First-principles data

4H-CSi [P63mc, hexagonal], vanadium on the silicon site, 4H polytype, charge 0, spin 1/2, on the quasi-cubic site of Si, about Cs symmetry, nucleus: Si with 4 C at 1.87 to 1.90 Å, 3.13 Å from the atom with the most spin, mean of 4 alike by r2SCAN on HSE06 geometries (remark: the isotropic part lacks core polarization) → isotropic ²⁹Si hyperfine parameter A_iso -28.9 MHz, A_dip(²⁹Si) (A∥ = A_iso + 2A_dip) -1.71 MHz